DFT results

## Rh_2 supported on α-cristobalite SiO2(101) with Si-CH3 groups at a coverage of 4.9 nm⁻², lowest form found, unreacted with the surface
r2SCAN+rVV10 results
remark: this method missed its lab check; rests on an intact structure that is metastable against reacting with the surface
energy per metal atom referenced to the bulk phase of the metal: 3.88 eV
mean adsorption energy per atom relative to free atoms (positive = exothermic): 1.91 eV

## the reaction Si(CH3)(N(C(CH3)(NCH(CH3)2))(CH(CH3)2))* → iPr-amd* + SiCH3* on Co(0001), iPr-amd: N,N'-diisopropylacetamidinate
harmonic transition-state theory on rev-vdW-DF2 results
remark: this method missed its lab check on barriers
log10(kf/s⁻¹) at 200 °C: 9.6
log10(kf/s⁻¹) at 300 °C: 10.1
log10(kf/s⁻¹) at 400 °C: 10.5
common logarithm of the rate constant of the back reaction in s⁻¹ per site, at 300 °C and unit coverages: 7.2

## Ge-on-In substitutional defect near the amorphous HfO2/amorphous In2O3 heterointerface, 3.1 Å into the amorphous In2O3 from interface 1
HISS results
remark: one site in one model; shallow levels aren't counted; includes a wider rearrangement of the stack
stable charge state q at EF = EV (amorphous In2O3): 3 e
equilibrium charge state at EF = EC in a-In2O3: 1 e

## electron-impact ion-pair formation from gas-phase LaCl3 giving LaCl2⁺ and Cl⁻
CCSD(T)//ωB97X-D3(BJ) results
remark: not checked against measurements
thermochemical reaction threshold ΔE(0 K): 7.68 eV

## gas-phase DEA pathway of Ir(CO)(N2) with Ir(CO)⁻ as the ionic fragment and N2 as the neutral fragment
r2SCAN-D4//ωB97X-D3(BJ) results
remark: not checked against measurements; includes a large, rough spin-orbit shift
thermochemical reaction threshold ΔE(0 K): 0.02 eV

## interstitial H in amorphous In-Ga oxide (In:Ga = 3:1), mean over sites
DD-PBE0 + transition-state theory with r2SCAN prefactors results
remark: a learned potential made the glass; not checked against measurements
log10 of the proton hop rate (s⁻¹) to another O, lowest-barrier hop, charge state +1, 100 °C: 6.7
log10 of the proton hop rate (s⁻¹) to another O, lowest-barrier hop, charge state +1, 250 °C: 8.2
log10 of the proton hop rate (s⁻¹) to another O, lowest-barrier hop, charge state +1, 400 °C: 9.3

## one Re atom on free-standing monolayer graphene with a pore from four removed atoms (one C and its three nearest neighbours) edged by 6 atoms each bearing one H
HSE06+rVV10 on r2SCAN+rVV10 geometries results
remark: not checked against measurements; a trap on the path costs more to leave; assumes that the spin changes freely; leaving the opening costs more
barrier to cross the sheet from its landing position: 0.73 eV

## freestanding Hf0.5Zr0.5O2 membrane with (100) faces and 6 cation layers, derived from the polar oIII polymorph (Pca2_1), polar axis c, Hf and Zr in alternate planes, 1×2 cell, bare, doped with 2 Gd for Hf and 1 O vacancy per 51 Å² cell, dopants in the outermost cation layer at the face with the lower vacuum level before doping
r2SCAN on r2SCAN+rVV10 geometries results
remark: the same calculation in r2SCAN+rVV10 missed its lab check; the doped film is only metastable; the doped film is only metastable with the dopants in the middle
segregation energy relative to the film center (negative if favorable): -0.536 eV per Gd

## Ti5Si3 (#193), sodium impurity atoms dissolved, rich limits set by the pure elements or spontaneous vacancies, ignoring other compounds
optB86b-vdW on r2SCAN geometries results
remark: the same calculation in r2SCAN missed its lab check
equilibrium activation energy for diffusion by the Ti vacancy mechanism, relative to its most stable site (Ti-rich limit): 5.36 eV
equilibrium activation energy for diffusion by the Ti vacancy mechanism, relative to its most stable site (Si-rich limit): 4.12 eV

## (V, N)-codoped Pbcn HfO2 with 3.12% of the cations replaced by V and 1.56% of the anions by N, stress-free, one quasi-random Hf31VO63N cell
LDA results
remark: not checked against measurements
energy relative to the polar o-phase (Pca2_1): 107.7 meV per formula unit

## gaseous Pd(O2CH)2⁻, doublet, anion of: bis(formato)palladium
ωB97X-D3(BJ) results
Hirshfeld partial charge on palladium: 0.46 e
Hirshfeld charge on each formato ligand: -0.73 e
Hirshfeld spin population on the Pd atom: 0.84
Hirshfeld spin population on each formato ligand: 0.08

## clean m-HfO2(-111), reaction Hf* + SnCl4(g) → [1 Sn in Hf's place]* + HfCl4(g) at a top Hf atom (originally bonded to 6 O), 1.31 nm² cell
ωB97M-V//r2SCAN+rVV10 results
remark: not checked against measurements
ΔE_conv: 2.02 eV

## InGaZnO4 in the amorphous state, Zn atom (bonded to 5 O; to 4 O without the defect; 3.25 Å from the defect) at an O vacancy holding one H (charge -1; as H on metal; the missing O was bonded to 1 In and 2 Ga; nearest metals Ga at 1.5 Å, Zn at 1.6 Å, Zn at 2.3 Å, Ga at 2.5 Å and Ga at 3.0 Å)
r²SCAN results
remark: such values missed their lab check; a learned potential made the glass; metals trap two of the electrons, and in HSE06 such forms are almost never as stable as charge +1
⁶⁷Zn NMR quadrupolar coupling parameter C_Q: 15.6 MHz
electric field gradient asymmetry parameter: 0.84

## fcc Ir, Ta on a lattice site (TaIr)
GGA-PBEsol results
remark: this method missed its lab check
relaxation volume: 2.7 Å^3
rate of change of formation energy with (111) in-plane biaxial tensile strain: -99 meV/%
strain derivative of the defect formation energy under uniaxial tension along [100]: -29 meV/%

## gaseous GeCl2(NSi2H6), name: dichloro(disilylamido)germanium
ωB97M-V//ωB97X-D3(BJ) results
remark: not checked against measurements
adiabatic IP: 7.54 eV

## MgO in the rock-salt structure with Be occupying 4 of the 16 Mg sites in the cell, one quasi-random cell, (001) film at -2% biaxial strain, space group P1, pseudocubic axes a ≤ b, single domain at 0 K and fixed strain
LDA results
remark: the same calculation in r2SCAN+rVV10 missed its lab check; r2SCAN+rVV10 misses the rise in permittivity seen in real (Be,Mg)O films
lowest principal static dielectric constant: 8.06
median eigenvalue of the static permittivity tensor εs: 9.57
largest eigenvalue of the static dielectric tensor: 13.2

## pristine TiC(100), reaction HfCl4 → HfCl3* + Cl*, 1.21 nm² cell
r2SCAN+rVV10 results
dTS(Hf–Cl) of the bond cleaved in the reaction: 3.99 Å
minimum possible magnitude of the transition state's imaginary frequency: 75 cm-1
ΔZPE‡ relative to the separated reactants: 0.02 eV

## t-Hf0.5Zr0.5O2:Gd (P42/nmc) with 12.5% Gd on the cation sublattice and 3.12% charge-compensating V_O on the O sublattice, stress-free, one quasi-random Hf14Zr14Gd4O62 cell
GGA-PBEsol results
remark: the same calculation in r2SCAN+rVV10 missed its lab check; the tetragonal cell is distorted, and is tetragonal only on average; nearer to cubic than to tetragonal
energy relative to the polar o-phase (Pca2_1): -24.4 meV per formula unit

## bare Ru(0001), reaction [C6H5N]H* + AlEt3 → [C6H5N]AlEt2* + C2H6 (AlEt3 = triethylaluminium) at a full inhibitor layer of aniline (bound by aniline → C6H6N* + ½ H2; 1.9 per nm²), 1.57 nm² cell
rev-vdW-DF2//r2SCAN+rVV10 results
remark: not checked against measurements
energy of the adsorbed products relative to the separated reactants: -1.71 eV
ΔE_rxn (separated reactants → separated products): -2.26 eV

## ScPt2Si (#63), r2SCAN structure, axes a < c < b
LAK + Boltzmann transport with a constant mean free path results
remark: the same calculation in r2SCAN missed its lab check; a component's sign depends on the scattering that is assumed; so anisotropic that a polycrystal's value can lie far from the mean
ordinary low-field Hall coefficient RH for B ∥ a at 295 K (negative for electrons): -4.03 ×10⁻¹⁰ m³/C
low-field Hall coefficient R0 for H ∥ b at T = 295 K: 2.79 ×10⁻¹⁰ m³/C
ordinary Hall resistivity per unit field ρH/B at 295 K for weak B along c (negative for electron-like conduction): 3.10 ×10⁻¹⁰ m³/C
ordinary ⟨RH⟩ (295 K, B → 0, orientation average): 0.618 ×10⁻¹⁰ m³/C

## bare Mo(110), reaction [C4H9S]* + Mo(PhEt)2 → [C4H9S]Mo(PhEt)* + PhEt (Mo(PhEt)2 = bis(ethylbenzene)molybdenum) at a full inhibitor layer of butanethiol (bound by BuSH → C4H9S* + ½ H2; 5.9 per nm²), less one molecule per cell,, 1.54 nm² cell, gas at 10 Pa
transition-state theory on r2SCAN+rVV10 results
remark: not checked against measurements; a structure isn't fully relaxed; from a constrained structure, not a true saddle; its electronic state is in doubt; the final products' energy is unknown; with estimated vibrations
log10 of the site-normalized net reaction rate in s⁻¹ at 150 °C, with competing channels neglected: -58.3
log10 of the site-normalized net reaction rate in s⁻¹ at 250 °C, with competing channels neglected: -47.6
log10 of the site-normalized net reaction rate in s⁻¹ at 350 °C, with competing channels neglected: -40.3

## amorphous In-Ga-Zn-O (In:Ga:Zn = 5:1:3), O atom (neighbours Zn at 1.98 Å (which has 6 O), In at 2.07 Å (6 O), In at 2.11 Å (6 O)), defect-free, quenched sample 1
r²SCAN results
remark: not checked against measurements; a learned potential made the glass
initial-state O 1s core-level binding energy shift relative to the O average in the defect-free film: -0.85 eV

## ligand exchange between [Sb(OH)4]⁻ and H3PO4 yielding [Sb(HPO4)(OH)2(H2O)]⁻ and H2O in aqueous solution, ligand, in any protonation state: phosphate
PBE0-D3(BJ)/SMD//B3LYP-D4 with 12 explicit outer waters results
remark: not checked against measurements, and ωB97M-V/SMD's mean absolute error on binding constants is 1.8 log units
log K at 25 °C: 9.1

## gaseous Ti(O)H2, name: dihydridooxotitanium
ωB97M-V//ωB97X-D3(BJ) results
H 1s character of the orbital vacated on vertical ionization: 68 %
Ti 3d character of the orbital vacated on vertical ionization: 23 %
O 2p character of the orbital vacated on vertical ionization: 5 %
r_rms (ionized orbital, vertical ionization): 1.6 Å